- W₂MnPtNi₂ [P4mm]: HSE06 hybrid DFT density of states within about 0.4 eV of the Fermi energy 0.518 states/eV per atom, largest local magnetic moment (spin contribution) 3.955 μ_B
- Hf₂ZrNbS₈ [P3m1], uniaxial strain ε = -0.8% along [11̄00]: HSE06+D3(BJ) (remark: doubtful: the run may have ended in a false, metastable or unconverged electronic or spin state) density of states within about 0.4 eV of the Fermi energy 0.155 states/eV per atom
- CoNi4Cu4In3 [P3m1], at 3 GPa: HISS density of states within about 0.4 eV of the Fermi energy 0.281 states/eV per atom, spin polarization ratio near the Fermi energy -7.40 %, largest local magnetic moment (spin contribution) 2.059 μ_B
- MnCo₅Tl₆ [Cmmm], +2% equibiaxial strain in (001), other strain components zero: HSE06 hybrid DFT density of states within about 0.4 eV of the Fermi energy 0.364 states/eV per atom, spin polarization ratio near the Fermi energy -12.04 %, largest local magnetic moment (spin contribution) 4.669 μ_B, strain energy E_s 5.894 meV per atom, direction-averaged in-plane stress σ_ip (positive for tension) 1.765 GPa
- TaVZr₂Se₈ [P1̄]: r2SCAN+rVV10 density of states within about 0.4 eV of the Fermi energy 0.278 states/eV per atom, spin polarization ratio near the Fermi energy 62.84 %, largest local magnetic moment (spin contribution) 1.849 μ_B
- VSn₂PtTe₈ [P3̄m1]: rev-vdW-DF2 density of states within about 0.4 eV of the Fermi energy 0.655 states/eV per atom, spin polarization ratio near the Fermi energy 30.52 %, largest local magnetic moment (spin contribution) 1.754 μ_B
- In6S2Se2Te5 [C2/m]: DFT-LDA density of states within about 0.4 eV of the Fermi energy 0.271 states/eV per atom
- BaCoC₂O₆ [R3̄m], FM: v2-sregTM density of states within about 0.4 eV of the Fermi energy 0.265 states/eV per atom, spin polarization ratio near the Fermi energy -100 %, largest local magnetic moment (spin contribution) 2.648 μ_B
- Ir₆LiAl₅ [Cmmm], uniaxial strain ε = +0.5% along [001]: r2SCAN meta-GGA density of states within about 0.4 eV of the Fermi energy 0.184 states/eV per atom, stress along the uniaxial loading direction (positive for tension) 1.693 GPa
- Pd3O8 [R-3], on the lattice of Ni3O8: r2SCAN meta-GGA density of states within about 0.4 eV of the Fermi energy 0.473 states/eV per atom
- Ga2AlNAs2 [P3m1]: HSEsol density of states within about 0.4 eV of the Fermi energy 0.057 states/eV per atom
- Ba8Cd3Cu3Zn2 [P1]: optPBE-vdW density of states within about 0.4 eV of the Fermi energy 0.944 states/eV per atom
- Nb₇Ni [R3̄m], lattice parameters set to Nb₇Pt values: r2SCAN meta-GGA density of states within about 0.4 eV of the Fermi energy 0.978 states/eV per atom
- Si₃C₂Sn [P3m1], under biaxial strain of +1.5% in the (0001) plane: DFT-LDA density of states within about 0.4 eV of the Fermi energy 0.118 states/eV per atom
- MnFe₁₁Pt₂Pd₂ [Amm2], under biaxial strain of -0.8% in the (100) plane: DFT (PBEsol) density of states within about 0.4 eV of the Fermi energy 1.125 states/eV per atom, spin polarization ratio near the Fermi energy -33.08 %, largest local magnetic moment (spin contribution) 3.188 μ_B, strain energy E_s 1.024 meV per atom, direction-averaged in-plane stress σ_ip (positive for tension) -1.749 GPa
- CuInSnTe₄ [Imma]: TASK density of states within about 0.4 eV of the Fermi energy 0.362 states/eV per atom
- Pt₅Ni [P4/mmm], FM: vdW-DF2 density of states within about 0.4 eV of the Fermi energy 1.485 states/eV per atom, spin polarization ratio near the Fermi energy -9.85 %, largest local magnetic moment (spin contribution) 0.588 μ_B
- Pt₃Cu₂Al [Cmmm]: DFT (PBEsol) density of states within about 0.4 eV of the Fermi energy 0.375 states/eV per atom, G_H 75.35 GPa, Young's modulus E in the Hill approximation 202.9 GPa, ν (Hill average) 0.346, polycrystalline longitudinal sound velocity 4.598 km s⁻¹, transverse wave speed c_T in a polycrystalline solid 2.228 km s⁻¹
- V₂MoO₈ [C2/m], under 4 GPa: DFT (PBEsol) density of states within about 0.4 eV of the Fermi energy 0.155 states/eV per atom
- Co₅Ni₂Si₂Ge₂ [P3m1], uniaxial strain ε = +1% along [112̄0]: DFT (PBEsol) density of states within about 0.4 eV of the Fermi energy 0.931 states/eV per atom, spin polarization ratio near the Fermi energy -3.71 %, largest local magnetic moment (spin contribution) 0.118 μ_B, strain energy E_s 0.632 meV per atom, stress along the uniaxial loading direction (positive for tension) 1.834 GPa
- Hf₂Sn₃Se₁₀ [C2/m]: DFT-LDA density of states within about 0.4 eV of the Fermi energy 0.283 states/eV per atom
- NbMoWReSe₈ [Pmm2]: rVV10 density of states within about 0.4 eV of the Fermi energy 0.476 states/eV per atom
- NbMnNi2 [I4/mmm], spins parallel: HSE06 hybrid DFT density of states within about 0.4 eV of the Fermi energy 0.432 states/eV per atom, spin polarization ratio near the Fermi energy -48.63 %, largest local magnetic moment (spin contribution) 3.438 μ_B
- Y₂ScMo₉ [R3̄m]: r2SCAN meta-GGA density of states within about 0.4 eV of the Fermi energy 0.848 states/eV per atom
- WAlO₄ [P2₁/c]: DFT (PBEsol) density of states within about 0.4 eV of the Fermi energy 0.463 states/eV per atom, configurational energy (C2/m ordering taken as zero) 128.0 meV per atom
- In₅Ga₃As₈ [C2/m], lattice parameters set to In₅Ga₃Sb₈ values: HISS density of states within about 0.4 eV of the Fermi energy 0.307 states/eV per atom
- Al₄Nb₃C₆ [R3̄m]: WC density of states within about 0.4 eV of the Fermi energy 0.255 states/eV per atom
- Hf₄Ni₄BiSb₃ [Fmm2]: r2SCAN+D3(BJ) density of states within about 0.4 eV of the Fermi energy 0.542 states/eV per atom
- Nb₁₁Mo [Immm]: SOGGA11 (remark: doubtful: it relaxed to a cell whose proportions differ from the given one's by over 8%) density of states within about 0.4 eV of the Fermi energy 1.207 states/eV per atom
- YSbS [Pmmn], on the lattice of YAsS: DFT (PBEsol) density of states within about 0.4 eV of the Fermi energy 0.093 states/eV per atom, G_H 68.13 GPa, Young's modulus E in the Hill approximation 176.0 GPa, ν (Hill average) 0.292, polycrystalline longitudinal sound velocity 5.887 km s⁻¹, transverse wave speed c_T in a polycrystalline solid 3.192 km s⁻¹
- Ti2NbMoS8 [Pmm2]: HSE06 hybrid DFT density of states within about 0.4 eV of the Fermi energy 0.166 states/eV per atom
- MnV₂S₂Se₂ [C2/m], parallel spin alignment: DFT-LDA density of states within about 0.4 eV of the Fermi energy 0.873 states/eV per atom, spin polarization ratio near the Fermi energy -14.84 %, largest local magnetic moment (spin contribution) 1.723 μ_B